{"compound": "LaBaTe2", "space_group": "P4/mmm, no. 123", "method": "MACE-MPA-0 (machine-learned potential)", "bulk modulus [GPa]": 42}
{"compound": "ZrHf3CN3", "space_group": "Amm2", "method": "DFT-PBEsol", "bulk modulus [GPa]": 271}
{"compound": "SnVHf", "space_group": "I4/mmm, no. 139", "method": "DFT-HSE06", "bulk modulus [GPa]": 140}
{"compound": "Ta3NbRu6", "space_group": "Amm2", "method": "PET-OMat-S (machine-learned potential)", "bulk modulus [GPa]": 224}
{"compound": "Au4PtBa", "space_group": "Cmmm, no. 65", "method": "PET-OMat-S (machine-learned potential)", "bulk modulus [GPa]": 91}
{"compound": "CdZn3SeTe3", "space_group": "R3m", "method": "Stillinger-Weber (force field)", "bulk modulus [GPa]": 53}
{"compound": "Ba2SbBr", "space_group": "R-3m, no. 166", "method": "DFT-PBEsol", "bulk modulus [GPa]": 23}
{"compound": "Zn2TlLa3", "space_group": "P-3m1, no. 164", "method": "PET-OMat-S (machine-learned potential)", "bulk modulus [GPa]": 41}
{"compound": "Ti3NbGa2N2", "space_group": "P3m1", "method": "DFT-PBEsol", "bulk modulus [GPa]": 177}
{"compound": "SnTiLi4N4", "space_group": "C2/m, no. 12", "method": "MACE-MPA-0 (machine-learned potential)", "bulk modulus [GPa]": 113}
{"compound": "Cu4MgP2", "space_group": "P42/mnm, no. 136", "method": "DFT-PBEsol", "bulk modulus [GPa]": 124}
{"compound": "MoNbSSe3", "space_group": "P3m1, no. 156", "method": "rVV10", "bulk modulus [GPa]": 50}
{"compound": "NbAl7", "space_group": "P2/m", "method": "DFT-PBEsol", "bulk modulus [GPa]": 103}
{"compound": "VW3C2Si2", "space_group": "P3m1, no. 156", "method": "DFT-PBEsol", "bulk modulus [GPa]": 249}
{"compound": "SnCuScS3", "space_group": "Ama2, no. 40", "method": "DFT-PBEsol", "bulk modulus [GPa]": 49}
{"compound": "RhTiLiGe", "space_group": "F-43m, no. 216", "method": "PET-OMAD-S (machine-learned potential)", "bulk modulus [GPa]": 145}